DFT results

Within HSE06, triclinic Pd4CdGa (space group P1, #1) is found to have a calculated bandgap energy of 0.00 eV.
The (1 0 0) surface of tetragonal CuTiGe (space group I4/mmm, #139) (10.8 Å film) was studied in r2SCAN+SOC, where its calculated bandgap energy equals 0.00 eV.
Within r2SCAN, tetragonal La2TiN2Te2 (space group I4/mmm, #139) is found to have a calculated bandgap energy of 0.17 eV.
Within HSE06, the (11-20) surface of zeta-Ti4N3 (7.4 Å film) is found to have a calculated bandgap energy of 0.00 eV.